DFT (r2SCAN) run on ordered Ba₀.₅Sr₀.₅Tl₃ (space group P6̄m2) finished: solar absorptance αs (flat surface) = 32 %, LSPR quality factor −ε′/ε″ (λ = 633 nm) = 0.74, power reflection coefficient at 633 nm = 72 %, luminous transmittance in daylight (10 nm film) = 24 %, difference in reflectivity between polarization directions at a wavelength of 633 nm = 14 points
r2SCAN+rVV10 run on BaAl₂ (space group Fd3̄m) finished: solar absorptance αs (flat surface) = 37 %, LSPR quality factor −ε′/ε″ (λ = 633 nm) = 0.45, power reflection coefficient at 633 nm = 62 %, luminous transmittance in daylight (10 nm film) = 24 %, difference in reflectivity between polarization directions at a wavelength of 633 nm = 0 points, principal plasma energy ratio ħω_p,mid/ħω_p,max = 1